Computed values

| Compound | Case | Theory | Remark | log₁₀(r(TiN(100))/r(SiO2)), T = 250 °C | log₁₀(r(TiN(100))/r(SiO2)), T = 400 °C |
|---|---|---|---|---|---|
| bare TiN(100) versus amorphous SiO2 with 4.1 OH per nm² | initial uptake of MoOCl4 after the inhibitor pyridine (100 Pa; a layer with a one-molecule gap in each cell wherever it stays), precursor at 10 Pa | transition-state theory on r2SCAN+rVV10 (no better than guessing on published processes) | this method missed its lab check on sticking probabilities; first steps on ideal surfaces, not a film's selectivity; one patch of a glass that a learned potential made; the slab has a lower form; this approach missed its lab check on selectivity; uptake on TiN(100) may be too high | 1.2 | 1.8 |